Simulation summary

1. copper magnesium telluride Cu2MgTe3 in P21/m: r2SCAN+rVV10 reflectance at a wavelength of 450 nm 28 %, reflectance at a wavelength of 550 nm 42 %, reflectance at a wavelength of 633 nm 46 %, reflectance at a wavelength of 650 nm 46 %
2. Y2RhPd in P4/mmm: DFT-r2SCAN volume-normalized absorption cross section of a small nanosphere in water (400–700 nm) 26 μm²/μm³, volume-normalized absorption cross section of a small nanosphere in water (700–1350 nm) 6.3 μm²/μm³
3. LiMn3S4F2 in P-3m1: r2SCAN+rVV10 Fermi-level DOS projected onto Mn 3d orbitals (per eV per Mn atom) 0.26, Fermi-level DOS projected onto S 3p orbitals (per eV per S atom) 0.33, Fermi-level DOS projected onto F 2p orbitals (per eV per F atom) 0.058
4. Y-Rh-Ga compound YRhGa in Pnma: DFT-r2SCAN formation energy -0.95 eV atom⁻¹